- Rh2ZnAl [P4/mmm]: DFT (r2SCAN) formation energy per atom -0.9 eV/atom
- InAlPAs [Pmm2]: DFT (r2SCAN) lattice constant a 4.071 Å, unit-cell parameter b 4.098 Å, cell length c 5.792 Å, crystal density 4.257 g/cc, ⟨d_NN⟩ 2.455 Å, shortest P–neighbor distance in the first coordination shell 2.403 Å
- HfCuSi2 [P4/nmm], -1.2% biaxial strain in the (001) plane: DFT (r2SCAN) (remark: without LO-TO splitting) highest optical phonon frequency at Γ 367 cm^-1
- Cd4HgS4Te [Imm2], +2% biaxial strain parallel to (001), zero out-of-plane strain: PET-OMat-S (machine-learned potential) frequency of the lowest Γ-point optical mode (negative values denote imaginary frequencies) 28.03 cm^-1